formula; space group; functional; lowest optical phonon frequency at Γ (imaginary shown as negative) [1/cm]
SnZnSe2; P63mc; rVV10; 14.56
Cl₅Cs₂FIr; I4mm, No. 107; DFT-PBEsol; 14.88
LaRhSi2; Cmcm; PET-OMat-S (machine-learned potential); 54.05
Hf₂InPd₃; P-3m1, No. 164; DFT-PBEsol; 35.91
As₃Ga₂In₃P₂; Cm, No. 8; MACE-MPA-0 (machine-learned potential); 54.08
Cs2TlVSe4; I-42m; DFT-PBEsol; 31.54
MoN₄WZn₂; P-6m2, No. 187; PET-OMat-S (machine-learned potential); 27.95
NiSiZr; P4/nmm, No. 129; DFT-PBEsol; 145.5